DFT results

1. tetragonal VRh₈(110) surface (I4/mmm, no. 139), 11.3 Å film: r²SCAN+SOC surface energy 2.5 J m⁻²
2. rhombohedral LaPdAuIn (R3m, no. 160), Ni replacing Au (Ni(Au)), 1 in 8: DFT (r2SCAN) a-axis lattice constant 4.735 angstrom, lattice parameter c 13.94 angstrom, ⟨d⟩ from the doped site to its 10 NNs 2.906 angstrom, ΔV_atom/V_atom -2.645 %
3. monoclinic TaTe₄ (C2/c, no. 15): MS0 calculated energy gap between occupied and unoccupied states 0.000 eV
4. NiV2S4 (P-1), Ti substituting for V, 1 in 10: DFT (r2SCAN) energy of substitution -1.1 eV